monoclinic Pt<sub>8</sub>NiFe (P2/m, No. 10); r2SCAN; density of states within about 0.4 eV of the Fermi energy: 0.951 states/eV per atom; spin polarization ratio near the Fermi energy: -10.08 %; G<sub>VRH</sub>: 75.48 GPa; isotropic Young's modulus in the Voigt–Reuss–Hill (VRH) scheme: 205.7 GPa; ω<sub>max</sub>(Γ) of the simulation cell: 279.2 cm⁻¹; largest single-site spin moment (m<sub>max</sub>): 3.408 μB